Calculated properties

Si substituting for Al at the Σ5 (310)[001] symmetric tilt grain boundary in CsCl-type RuAl, substituting for Al 2.0 Å from the boundary plane, one solute atom per 0.84 nm² by r²SCAN (remark: not checked against measurements) -> segregation energy from a substitutional site in bulk RuAl (negative if bound) -0.01 eV